Simulation summary

Compound & Symmetry & Case & Method & Computed band gap [eV] & expt. \\
\hline
C & Fd-3m & - & PBEsol & 4.10 & band gap = 5.4 eV (diamond, 0 K) \\
Ge3Si & P63mc & (10-10) surface plane, 13.6 Å film with H-terminated surfaces & HSE06@PBE & 1.32 & - \\
In2TeSe & Cm & - & r2SCAN+rVV10 & 0.67 & - \\
potassium iodide (KI) & - & film with its surfaces parallel to the (001) planes, ≈11 Å thick, K → Rb substitution at the outermost K sites & PBEsol & 3.87 & - \\